Calculated properties

| Crystal | Symmetry | Theory | Result | observed |
|---|---|---|---|---|
| CaPd2As2 | I4/mmm, #139 | PBEsol, quasi-harmonic to first order | average linear thermal expansion coefficient at room temperature (PBEsol) 16.6 10⁻⁶/K; average α_L (PBEsol, 300–1000 K) 17.2 10⁻⁶/K; PBEsol Grüneisen parameter γ at room temperature 2.22 | - |
| SmB2C2 | P4/mbm, #127 | PBEsol, quasi-harmonic to first order | average linear thermal expansion coefficient at room temperature (PBEsol) 5.9 10⁻⁶/K; average α_L (PBEsol, 300–1000 K) 7.3 10⁻⁶/K; PBEsol Grüneisen parameter γ at room temperature 1.22 | - |
| Ba3BiN | P6_3/mmc, #194 | PBEsol, quasi-harmonic to first order | average linear thermal expansion coefficient at room temperature (PBEsol) 17.8 10⁻⁶/K; PBEsol Grüneisen parameter γ at room temperature 1.22; PBEsol thermal pressure coefficient at room temperature 1.48 MPa/K | - |
| SrCaPb | Pnma, #62 | PBEsol, quasi-harmonic to first order | average linear thermal expansion coefficient at room temperature (PBEsol) 17.4 10⁻⁶/K; average α_L (PBEsol, 300–1000 K) 17.7 10⁻⁶/K; PBEsol Grüneisen parameter γ at room temperature 1.28; PBEsol thermal pressure coefficient at room temperature 1.50 MPa/K | - |
| Zr5Ge3B | P6_3/mcm, #193 | PBEsol, quasi-harmonic to first order | average linear thermal expansion coefficient at room temperature (PBEsol) 7.5 10⁻⁶/K; average α_L (PBEsol, 300–1000 K) 8.0 10⁻⁶/K; PBEsol Grüneisen parameter γ at room temperature 1.43; PBEsol thermal pressure coefficient at room temperature 3.11 MPa/K | - |
| rock salt LaAs | - | PBEsol, quasi-harmonic to first order | average linear thermal expansion coefficient at room temperature (PBEsol) 9.5 10⁻⁶/K; average α_L (PBEsol, 300–1000 K) 9.7 10⁻⁶/K; PBEsol Grüneisen parameter γ at room temperature 1.42; PBEsol thermal pressure coefficient at room temperature 2.01 MPa/K | - |
| YPdP | P6_3/mmc, #194 | PBEsol, quasi-harmonic to first order | average linear thermal expansion coefficient at room temperature (PBEsol) 9.5 10⁻⁶/K; average α_L (PBEsol, 300–1000 K) 10.1 10⁻⁶/K; PBEsol Grüneisen parameter γ at room temperature 1.58; PBEsol thermal pressure coefficient at room temperature 3.35 MPa/K | - |
| LaRu4Ir4Ga8 | I4/mmm, #139 | PBEsol, quasi-harmonic to first order | average linear thermal expansion coefficient at room temperature (PBEsol) 9.7 10⁻⁶/K; average α_L (PBEsol, 300–1000 K) 10.1 10⁻⁶/K; PBEsol Grüneisen parameter γ at room temperature 2.13; PBEsol thermal pressure coefficient at room temperature 5.64 MPa/K | - |
| PaAs | Fm-3m | PBEsol, quasi-harmonic to first order | average linear thermal expansion coefficient at room temperature (PBEsol) 6.2 10⁻⁶/K; average α_L (PBEsol, 300–1000 K) 7.0 10⁻⁶/K; PBEsol Grüneisen parameter γ at room temperature 1.32 | - |
| ordered Sr0.75Ca0.25Sn4 | Imm2, #44 | PBEsol, quasi-harmonic to first order | average linear thermal expansion coefficient at room temperature (PBEsol) 21.4 10⁻⁶/K; PBEsol Grüneisen parameter γ at room temperature 1.94; PBEsol thermal pressure coefficient at room temperature 2.89 MPa/K | - |
| La4PdTl12 | Im-3m | PBEsol, quasi-harmonic to first order | average linear thermal expansion coefficient at room temperature (PBEsol) 19.1 10⁻⁶/K; PBEsol Grüneisen parameter γ at room temperature 2.13; PBEsol thermal pressure coefficient at room temperature 3.30 MPa/K | - |
| hexagonal TiB2 | - | PBEsol, quasi-harmonic to first order | average linear thermal expansion coefficient at room temperature (PBEsol) 4.8 10⁻⁶/K; average α_L (PBEsol, 300–1000 K) 6.9 10⁻⁶/K; PBEsol Grüneisen parameter γ at room temperature 1.29 | linear thermal expansion coefficient 7.8 10⁻⁶/K (mean coefficient) |
| NdRe6Si2 | I4/mmm, #139 | PBEsol, quasi-harmonic to first order | average linear thermal expansion coefficient at room temperature (PBEsol) 5.0 10⁻⁶/K; average α_L (PBEsol, 300–1000 K) 5.3 10⁻⁶/K; PBEsol Grüneisen parameter γ at room temperature 1.43 | - |
| ScReAl | Imma, #74 | PBEsol, quasi-harmonic to first order | average linear thermal expansion coefficient at room temperature (PBEsol) 8.2 10⁻⁶/K; average α_L (PBEsol, 300–1000 K) 8.8 10⁻⁶/K; PBEsol Grüneisen parameter γ at room temperature 1.65; PBEsol thermal pressure coefficient at room temperature 3.78 MPa/K | - |
| ScNbSnB2 | P3m1, #156 | PBEsol, quasi-harmonic to first order | average linear thermal expansion coefficient at room temperature (PBEsol) 7.2 10⁻⁶/K; average α_L (PBEsol, 300–1000 K) 8.6 10⁻⁶/K; PBEsol Grüneisen parameter γ at room temperature 1.40; PBEsol thermal pressure coefficient at room temperature 3.22 MPa/K | - |
| ordered Sr0.5Ca0.5Hg3 | P-6m2, #187 | PBEsol, quasi-harmonic to first order | average linear thermal expansion coefficient at room temperature (PBEsol) 30.5 10⁻⁶/K; PBEsol Grüneisen parameter γ at room temperature 2.36; PBEsol thermal pressure coefficient at room temperature 3.95 MPa/K | - |